Simulation summary

formula; space group; system; theory; remark; result
Al at the Σ17 (410)[001] symmetric tilt grain boundary in fcc Cu; -; sitting substitutionally on Cu positions, solute excess counted as 3.79 solute atoms per nm²; r2SCAN + Landauer transport; "this method missed its lab check on pure metals' clean boundaries; may not be converged"; "ΔRA relative to the clean boundary 0.040 fΩ m²; area-specific resistance 0.169 fΩ m²; average electron reflection coefficient 16.1 %; specific Landauer conductance (per unit area) 0.9527 ×10¹⁵ S/m²"
corundum-type gallium oxide; -; substitutional Fe on the Ga site, growth conditions chosen to minimise the dopant's formation energy, chemical potentials of -2.59 eV (Fe) and -3.53 eV (Ga) referenced to the elements; r2SCAN with HSE06 band edges; not checked against measurements; "E_form at the VBM (q = +2) -2.75 eV; E_form at the VBM (q = +1) -1.26 eV; E_form at the VBM (q = 0) 0.33 eV; E_form at the VBM (q = -1) 4.52 eV; formation energy with the Fermi level at midgap 0.33 eV"
SiClI2 adsorbed on Co/Si-terminated CoSi2(110); -; -; optB88-vdW//rev-vdW-DF2; "the same calculation in rev-vdW-DF2 missed its lab check; some starts fell apart, so it may be short-lived"; energy of formation from HCl(g), SiH4(g), HI(g) and H2(g) -3.92 eV
HN(CH3)2 adsorbed on Si-terminated tetragonal MoSi2(112) precovered with 2.4 N(CH3)2 per nm²; -; surface cell area 1.24 nm²; rev-vdW-DF2; this method missed its lab check on clean surfaces; "adsorption energy E_ads (negative = bound) -1.33 eV; coverage-induced change in adsorption energy from the clean surface (positive if weaker) 0.09 eV"
zinc-blende AlAs; F-43m; interstitial P; DD-RSH-CAM; the guest may have taken a host atom's site; d_min(P–As), q = +1 2.30 Å
amorphous In-Ga-Zn oxide (In:Ga:Zn = 1:3:2); -; "O atom (bonded to 1 In and 2 Ga; 2.96 Å from the defect) at an O vacancy (charge 0; the missing O was bonded to 2 In and 1 Ga; nearest metals In at 1.6 Å, Ga at 1.9 Å, In at 2.0 Å, Ga at 3.2 Å and Ga at 3.2 Å)"; HSE06 on r2SCAN geometries; "such values missed their lab check; a learned potential made the glass"; ¹⁷O NMR quadrupolar coupling parameter C_Q 6.00 MHz
indium gallium zinc oxide (ZnInGaO4); R3m; substitutional Cr on the Ga site; HSE06; "a charge may not be stable; this method missed its lab check"; maximum stable charge state, q_max 2 e
the reaction C2H4* → CH2CH* + H* on Ni-terminated δ-Ni2Si(100) (axes b < a < c); -; -; harmonic transition-state theory on r2SCAN+rVV10//rev-vdW-DF2; the same calculation in rev-vdW-DF2 missed its lab check on barriers; "log10 k_fwd (s⁻¹) at 200 °C 4.2; log10 k_fwd (s⁻¹) at 300 °C 5.6; log10 k_fwd (s⁻¹) at 400 °C 6.6; log10 of the reverse rate coefficient in s⁻¹ per surface site at 300 °C, for unit coverages of the reacting species 9.3; log10 of the reactive sticking probability at 300 °C 0.0"
methylated amorphous SiO2 (a model of SiOCH), with 2.8 Si-CH3 and 1.4 OH per nm²; -; "reaction O-H* + Ru(dmpd)2 → O-Ru(dmpd)* + Hdmpd (Ru(dmpd)2 = bis(2,4-dimethylpentadienyl)ruthenium) at a full inhibitor layer of bis(dimethylamino)dimethylsilane (bound by SiMe2(NMe2)2 + H* → SiC4H12N* + C2H7N; 0.7 per nm²), 1.45 nm² cell"; HSE06-D3(BJ)//r2SCAN+rVV10; "not checked against measurements; one patch of a glass that a learned potential made; the slab may have a lower form"; "energy change of reaction from isolated reactants to adsorbed products 1.97 eV; net reaction energy with reactants and products at infinite separation 1.44 eV"
gas-phase reaction WO(OiPr)4 → WO(OH)(OiPr)3 + propene; -; -; ωB97M(2)//PBE0-D3(BJ); not checked against measurements; reaction enthalpy at 298 K 78.2 kJ mol⁻¹
the reactant complex of the gas-phase oxidative addition Rh(acac) + NH3 → RhH(acac)(NH2); -; "triplet; acac: acetylacetonate"; ωB97M-V//ωB97X-D3(BJ); "not checked against measurements; a ground state's spin is unsure"; relative enthalpy ΔH at 298 K (isolated reactants taken as zero) -105.9 kJ mol⁻¹
gaseous GeF3Cl; -; name: chlorotrifluorogermane; ωB97X-D3(BJ); -; "Hirshfeld charge q(Ge) 0.67 e; Hirshfeld (stockholder) charge of each F atom -0.20 e; Hirshfeld charge q(Cl) -0.06 e"
Ta; Im-3m; free-standing 0.66 nm thick (100) film, 4 atomic layers, 300 K, current along [001]; r2SCAN; not checked against measurements; "conductance per unit width in the ballistic limit 5.91 G₀/nm; Sharvin conductance per unit cross section G_Sh/A 0.692 ×10¹⁵ S/m²; ballistic conductance per unit area relative to bulk 0.393; σ/σ_bulk (same constant τ) 0.259"
reaction Rh(acac)(CO)2(g) + 5/2 H2(g) → Rh(s) + 4 CO(g) + 3 CH4(g); -; acac: acetylacetonate; r2SCAN+rVV10//rev-vdW-DF2; this method missed its lab check, putting depositions too far uphill; "reaction energy without zero-point or thermal corrections 1.31 eV; ΔG_rxn (200 °C, each gas at 1 bar) -1.31 eV; ΔG_rxn (300 °C, each gas at 1 bar) -1.86 eV; ΔG_rxn (400 °C, each gas at 1 bar) -2.39 eV"
a-In–Ga–Zn–O with cation ratio In:Ga:Zn = 1:1:4; -; "Zn atom (bonded to 3 O and 1 H; to 4 O without the defect; 1.77 Å from the defect) at an O vacancy holding one H (charge +1; as H on metal; the missing O was bonded to 1 In, 1 Ga and 2 Zn; nearest metals Ga at 1.9 Å, Zn at 2.0 Å, In at 2.5 Å, Zn at 2.6 Å and Zn at 3.3 Å)"; r2SCAN; "not checked against measurements; a learned potential made the glass; without the cell's charged background, about 0.2 eV higher per unit of positive charge; with the core hole its sign may differ"; "ΔE_B(Zn 1s, initial state) with respect to the pristine-film Zn average 0.99 eV; defect-induced initial-state shift in the Zn 1s binding energy of the same atom 0.79 eV"
2H-molybdenum disulfide; -; substitutional Rh on the Mo site; r2SCAN+rVV10 with HSE06 band edges; -; maximum stable charge state, q_max 1 e
3C-silicon carbide; F-43m; substitutional Pb on the Si site, charge q = 0, n_def = 1×10²⁰ cm⁻³; PBEsol (partly with r2SCAN force constants) + T-matrix and Boltzmann transport; "the same calculation in r2SCAN missed its lab check; from a small supercell, whose images affect the defect strongly"; "phonon thermal conductivity k_ph at 300 K for a Casimir length of 20 nm 30.8 W/m-K; phonon thermal conductivity k_ph at 300 K for a Casimir length of 100 nm 69.2 W/m-K; phonon thermal conductivity k_ph at 300 K for a Casimir length of 1000 nm 106 W/m-K"
SiH2OH/W(110) adsorption system; -; -; RPBE//rev-vdW-DF2; the same calculation in rev-vdW-DF2 missed its lab check; formation energy (gas-phase references: H2O, SiH4, H2) -2.43 eV
aqueous oxidation of the Ge-H bond of GeH(GeH3)2-H (a cluster model of germanium) by H2O2 with H3O⁺; -; extra explicit H2O: 3, etchant: 1 M and preassociated, oxidation: single-step; LC-ωPBE-D3(BJ)/SMD//B3LYP-D4; "this method missed its lab check; the change with temperature is unreliable; ωB97M-V's barriers for Ge and SiGe are far above those from measured etch rates"; log10 of the reaction rate per bond in 1/s from the Eyring equation at 80 °C with the preassociated etchant complex at 1 M -9.4
the gas-phase reaction [BeBr2]2 → 2 BeBr2; -; -; a collision-limit estimate on r2SCAN-D4//PBE0-D3(BJ); not checked against measurements; "log10(k∞,max/s⁻¹) at 200 °C 6.2; log10(k∞,max/s⁻¹) at 300 °C 8.1; log10(k∞,max/s⁻¹) at 400 °C 9.5"
atomic O adsorbed on Si-terminated NbSi2(10-12); -; -; rev-vdW-DF2; the surface itself rearranges; "d_min(O–Si), adsorbate O to surface Si 1.72 Å; d_min(O–Nb), adsorbate O to surface Nb 2.11 Å"
free-standing (0001) film of 4 cation layers cut from hexagonal (P-3m1) La2O3; -; lattice allowed to relax in the film plane, areas evaluated as cut, nothing adsorbed, axes of the 3.9 × 3.9 × 6.1 Å cell; r2SCAN+rVV10; not checked against measurements; "lower principal in-plane strain from the bulk's lattice (positive if tensile) -1.90 %; higher principal in-plane strain from the bulk's lattice (positive if tensile) -1.83 %; energy gained by relaxing the in-plane lattice 24.4 meV per cation"
clean Ru(0001) surface; -; "tetrakis(ethylmethylamido)hafnium adsorbed on a full inhibitor layer of acetylacetone (enol) (bound by Hacac → C5H7O2* + ½ H2; 2.5 per nm²), less one molecule per cell,, 1.57 nm² supercell"; optB88-vdW//r2SCAN+rVV10; not checked against measurements; energy of molecular adsorption, with negative values meaning bound -1.46 eV
β-Si3N4(0001) surface with 6.0 NH2 and 6.0 NH groups per nm²; -; "Cl atom (in ClHSi; bonded to Si) of the adsorbed product of the step N-SiH2Cl* + H → N-SiHCl* + H2 (earlier: SiH2Cl2 binds at N-H and loses Cl as HCl), surface coverage 0.67 nm⁻²"; r2SCAN on r2SCAN+rVV10 geometries; the product may have lower forms; "Bader charge on Cl in the ground state -0.78 e; QTAIM charge of Cl in the presence of the core hole, including the hole's charge -0.01 e; core-hole-induced increase in the adsorbate's Bader electron count (overestimates CT) 0.20"